Calculated properties

Crystal  Symmetry  Method  Remark  Hole conductivity effective mass (directional harmonic mean) [m0]
La2Si2O7  C2/m  r²SCAN+D4  doubtful  2.308
AuAlSeS  Cm  SG4  doubtful  0.556